Within r²SCAN, InTlF6 (R-3, rhombohedral) is found to have a density of 5.993 g/cm³, a mean distance to the nearest neighbour of 2.095 Å, a lattice constant a of 5.241 Å, a lattice constant c of 15.14 Å and a mean distance from the In site to its 6 nearest neighbours of 2.084 Å.
FeNiPt6 (I4/mmm) was studied in r²SCAN, where its density equals 18.46 g/cm³, its mean distance to the nearest neighbour equals 2.654 Å, its lattice constant a equals 3.887 Å, its lattice constant c equals 15.30 Å and its mean distance from the Ni site to its 12 nearest neighbours equals 2.664 Å.
Na2ThSb2 (P-3m1) was studied in HSE06, where its density equals 5.492 g/cm³, its mean distance to the nearest neighbour equals 3.098 Å, its lattice constant a equals 4.754 Å, its lattice constant c equals 8.054 Å and its mean distance from the Sb site to its 7 nearest neighbours equals 3.169 Å.
Ti2Ru2CoCuAl2 (I-4, tetragonal) was studied in r²SCAN, where its density equals 7.383 g/cm³, its mean distance to the nearest neighbour equals 2.566 Å, its lattice constant a equals 5.992 Å and its lattice constant c equals 11.89 Å.
Within r²SCAN, Pb4S3 (R-3m) is found to have a density of 8.009 g/cm³, a mean distance to the nearest neighbour of 2.928 Å, a lattice constant a of 4.013 Å, a lattice constant c of 41.25 Å and a mean distance from the Pb site to its first shell of neighbours of 2.955 Å.
Within r²SCAN, MoZrTi2O8 (P422, tetragonal) is found to have a density of 5.580 g/cm³, a mean distance to the nearest neighbour of 1.936 Å, a lattice constant a of 5.005 Å, a lattice constant c of 4.881 Å and a mean distance from the Mo site to its 8 nearest neighbours of 2.150 Å.
Within PBEsol, CaInAsS (R3m, rhombohedral) is found to have a density of 3.675 g/cm³, a mean distance to the nearest neighbour of 2.612 Å, a lattice constant a of 4.346 Å, a lattice constant c of 21.70 Å and a mean distance from the Ca site to its 4 nearest neighbours of 2.729 Å.
Within HSE06+D3, CH5NSe2 (Pc, monoclinic) (external pressure of 4 GPa) is found to have a density of 2.933 g/cm³, a mean distance to the nearest neighbour of 1.216 Å and a mean distance from the Se site to its first shell of neighbours of 1.804 Å.